crystal  case  functional  remark  result
gaseous Mg(OH)2  name: dihydroxomagnesium  G0W0@ωB97X-D3(BJ)//ωB97X-D3(BJ)  not checked against measurements  electron binding energy of occupied level 2, numbered downward from the highest with degenerate levels taken together 15.9 eV; electron binding energy of occupied level 3, numbered downward from the highest with degenerate levels taken together 16.4 eV; electron binding energy of occupied level 4, numbered downward from the highest with degenerate levels taken together 29.4 eV
gaseous AlI3  name: aluminium triiodide  G0W0@ωB97X-D3(BJ)//ωB97X-D3(BJ)  not checked against measurements  electron binding energy of occupied level 2, numbered downward from the highest with degenerate levels taken together 10.3 eV; electron binding energy of occupied level 3, numbered downward from the highest with degenerate levels taken together 11.0 eV; electron binding energy of occupied level 4, numbered downward from the highest with degenerate levels taken together 11.9 eV; electron binding energy of occupied level 5, numbered downward from the highest with degenerate levels taken together 14.2 eV; electron binding energy of occupied level 6, numbered downward from the highest with degenerate levels taken together 21.3 eV; electron binding energy of occupied level 7, numbered downward from the highest with degenerate levels taken together 21.8 eV
gaseous SnMe3F  name: fluorotrimethyltin  G0W0@ωB97X-D3(BJ)//ωB97X-D3(BJ)  not checked against measurements  electron binding energy of occupied level 2, numbered downward from the highest with degenerate levels taken together 13.0 eV; electron binding energy of occupied level 3, numbered downward from the highest with degenerate levels taken together 13.3 eV; electron binding energy of occupied level 4, numbered downward from the highest with degenerate levels taken together 14.3 eV; electron binding energy of occupied level 5, numbered downward from the highest with degenerate levels taken together 14.6 eV; electron binding energy of occupied level 6, numbered downward from the highest with degenerate levels taken together 16.1 eV; electron binding energy of occupied level 7, numbered downward from the highest with degenerate levels taken together 22.3 eV
gaseous GaH2(OEt)  name: ethoxodihydridogallium  G0W0@ωB97X-D3(BJ)//ωB97X-D3(BJ)  not checked against measurements  electron binding energy of occupied level 2, numbered downward from the highest with degenerate levels taken together 10.6 eV; electron binding energy of occupied level 3, numbered downward from the highest with degenerate levels taken together 11.6 eV; electron binding energy of occupied level 4, numbered downward from the highest with degenerate levels taken together 13.2 eV; electron binding energy of occupied level 5, numbered downward from the highest with degenerate levels taken together 13.4 eV; electron binding energy of occupied level 6, numbered downward from the highest with degenerate levels taken together 14.0 eV; electron binding energy of occupied level 7, numbered downward from the highest with degenerate levels taken together 14.7 eV
gaseous GaCl2(OCH2CF3)  name: dichloro(2,2,2-trifluoroethoxo)gallium  G0W0@ωB97X-D3(BJ)//ωB97X-D3(BJ)  not checked against measurements  electron binding energy of occupied level 2, numbered downward from the highest with degenerate levels taken together 12.0 eV; electron binding energy of occupied level 3, numbered downward from the highest with degenerate levels taken together 12.2 eV; electron binding energy of occupied level 4, numbered downward from the highest with degenerate levels taken together 12.7 eV; electron binding energy of occupied level 5, numbered downward from the highest with degenerate levels taken together 12.8 eV; electron binding energy of occupied level 6, numbered downward from the highest with degenerate levels taken together 13.6 eV; electron binding energy of occupied level 7, numbered downward from the highest with degenerate levels taken together 15.0 eV
gaseous GaClI2  name: chlorodiiodogallium  G0W0@ωB97X-D3(BJ)//ωB97X-D3(BJ)  not checked against measurements  electron binding energy of occupied level 2, numbered downward from the highest with degenerate levels taken together 10.3 eV; electron binding energy of occupied level 3, numbered downward from the highest with degenerate levels taken together 10.5 eV; electron binding energy of occupied level 4, numbered downward from the highest with degenerate levels taken together 10.7 eV; electron binding energy of occupied level 5, numbered downward from the highest with degenerate levels taken together 11.2 eV; electron binding energy of occupied level 6, numbered downward from the highest with degenerate levels taken together 12.3 eV; electron binding energy of occupied level 7, numbered downward from the highest with degenerate levels taken together 12.6 eV
gaseous Te(OiPr)2  name: diisopropoxotellurium  G0W0@ωB97X-D3(BJ)//ωB97X-D3(BJ)  not checked against measurements  electron binding energy of occupied level 2, numbered downward from the highest with degenerate levels taken together 10.2 eV; electron binding energy of occupied level 3, numbered downward from the highest with degenerate levels taken together 10.3 eV; electron binding energy of occupied level 4, numbered downward from the highest with degenerate levels taken together 11.4 eV; electron binding energy of occupied level 5, numbered downward from the highest with degenerate levels taken together 12.8 eV; electron binding energy of occupied level 6, numbered downward from the highest with degenerate levels taken together 13.3 eV; electron binding energy of occupied level 7, numbered downward from the highest with degenerate levels taken together 13.8 eV
gaseous AlH3(SMe2)  name: (dimethyl sulfide)trihydridoaluminium  G0W0@ωB97X-D3(BJ)//ωB97X-D3(BJ)  not checked against measurements  electron binding energy of occupied level 2, numbered downward from the highest with degenerate levels taken together 10.5 eV; electron binding energy of occupied level 3, numbered downward from the highest with degenerate levels taken together 12.4 eV; electron binding energy of occupied level 4, numbered downward from the highest with degenerate levels taken together 13.9 eV; electron binding energy of occupied level 5, numbered downward from the highest with degenerate levels taken together 14.0 eV; electron binding energy of occupied level 6, numbered downward from the highest with degenerate levels taken together 15.3 eV; electron binding energy of occupied level 7, numbered downward from the highest with degenerate levels taken together 15.7 eV